HSE06+D3(BJ) run on ZrVSe4 [P2/m], sheet, 2 layers (remark: doubtful: the cells may be in different spin or electronic states, so their differences needn't come from the stated change) finished: E_vac − E_F = 6.09 eV
DFT-PBEsol run on CoNi4Ag3 [Cmmm] finished: avg. distance from Co to its 12 NNs = 2.592 Å
r2SCAN+rVV10 run on CrRh [Cmmm], (100) surface, 5.7 Å film finished: E_vac − E_F = 4.78 eV
SevenNet-0 (machine-learned potential) run on CoCuRu [P-3m1] (remark: without LO-TO splitting) finished: highest optical phonon frequency at Γ = 332 cm⁻¹
HSE03 run on indium niobate (InNbO4) [P2/c] finished: computed lowest direct bandgap = 4.773 eV
DFT-r2SCAN run on Ag4Bi3Li2Rb6Sb [Cm] finished: hole eff. mass (directional harmonic avg.) = 1.429 m₀
PBEsol+DMFT run on monoclinic barium orthotitanate, bromine on the oxygen site (site 1 of 4), sublattice concentration 1/16 finished: largest screened d-shell local moment in the paramagnetic phase = 0.846 μB, largest instantaneous d-electron local moment = 1.378 μB
DFT-PBEsol run on ordered MgSe0.5Te0.5(110) surface [I-42d], slab thickness = 8.8 Å finished: computed lowest direct bandgap = 2.575 eV
DFT-HSE06 run on CdGeK2O4(100) surface [I-4], slab thickness = 8.8 Å finished: computed lowest direct bandgap = 3.535 eV
SevenNet-0 (machine-learned potential) run on Hf2TiSi2 [P4/mbm], (100) surface, 10.1 Å film finished: E_surf = 2.44 J/m2
rev-vdW-DF2 run on SrNiCuGa [R3m], Ba substituting for Sr, 1 in 8 finished: density of electronic states g(E) within roughly 0.4 eV on either side of the Fermi level = 0.557 states/eV per atom
DFT-PBEsol run on TiGaF5 [C2/c], neutral F vacancy (site 3 of 3), 28-atom cell, from the pure elements finished: formation enthalpy = 3.99 eV
r2SCAN+SOC run on TiRuSi [Pnma], (100) surface, 12.1 Å film finished: E_vac − E_F = 4.63 eV
DFT-HSE06 run on Ni2Y3Zn [P4/mmm] finished: computed bandgap energy = 0.00 eV
DFT-HSE06 run on Pb3S2I2 [C2/m], (001) surface, 16.2 Å film finished: electron affinity = 3.71 eV
PBEsol+DMFT run on NiSbSn(0001) surface [R-3m], slab thickness = 21.1 Å finished: largest screened d-shell local moment in the paramagnetic phase = 0.085 μB, largest instantaneous d-electron local moment = 0.971 μB, mass enhancement m*/m = 1.156
SevenNet-l3i5 (machine-learned potential) run on AgMg4Sc3 [P4/mmm] finished: compression modulus = 52 GPa
vdW-DF2 run on GaMgS4Sc [Imma], phosphorus on the sulfur site (next to 1 Ga, 1 Mg and 2 Sc), sublattice concentration 1/16 finished: computed occupied-unoccupied gap = 0.000 eV
DFT-HSE06 run on OPdSc3 [Cmcm], neutral vacancy on the scandium sublattice (14-fold site), 30-atom supercell, referenced to the pure elements (remark: doubtful: it includes the strain energy of another functional's geometry) finished: formation enthalpy = 2.34 eV
DFT-HSE06 run on CuAl2-type NiTa2 [I4/mcm], germanium on the nickel site, dopant: Ge, 25% finished: density of electronic states g(E) within roughly 0.4 eV on either side of the Fermi level = 0.576 states/eV per atom
DFT (LDA) run on ordered Si1.5Ge0.5C(100) surface [Pmn2_1], slab thickness = 6.2 Å finished: computed lowest direct bandgap = 0.426 eV
rev-vdW-DF2 run on hafnium trisulfide (HfS3) [P2_1/m] finished: volume per atom = 20.2 Å³/atom
r2SCAN+D3(BJ) run on SrAg4Ge2 [P2/m] finished: density of electronic states g(E) within roughly 0.4 eV on either side of the Fermi level = 0.314 states/eV per atom
r2SCAN+rVV10+SOC run on BiSSc2 [R-3m], tungsten on the bismuth site, sublattice concentration 1/7 finished: density of electronic states g(E) within roughly 0.4 eV on either side of the Fermi level = 0.584 states/eV per atom
DFT-HSE06 run on B2La3N4(100) surface [Immm], slab thickness = 7.2 Å finished: density of electronic states g(E) within roughly 0.2 eV on either side of the Fermi level = 0.272 states/eV per atom
DFT (LDA) run on ordered Mg0.5Zn0.5Ni2 [F-43m], neutral boron at an interstitial site, 24-atom supercell, referenced to the pure elements (remark: doubtful: it includes the strain energy of another functional's geometry) finished: formation enthalpy = 0.59 eV
SOGGA11 run on Cd2Hg4S5Se [P1] finished: alloy formation enthalpy from the Cc parent compounds CdHg2Se3 and CdHg2S3 = 3.940 meV/atom
DFT-r2SCAN run on β-zinc diphosphide [P2_1/c], boron on the phosphorus site (site 4 of 4), sublattice concentration 1/16 finished: substitutional energy = 2.49 eV
r2SCAN+SOC run on NiP2Y [I-4m2], tellurium on the phosphorus site, sublattice concentration 1/18 finished: density of electronic states g(E) within roughly 0.4 eV on either side of the Fermi level = 0.301 states/eV per atom
DFT-PBEsol run on AgMnNaTe2 [P3m1], bismuth on the tellurium site (next to 1 Ag and 3 Mn), sublattice concentration 1/12 (remark: not the ground state) finished: net spin magnetic moment per cell = 29 μB, largest on-site spin moment = 4.302 μB
DFT-r2SCAN run on HfNb3CN2 [Imm2] finished: volume per atom = 12.5 Å³/atom
PET-MAD-S 1.6 (machine-learned potential) run on GaNb5Sn2 [C2/c] finished: ΔH_f = -0.31 eV/atom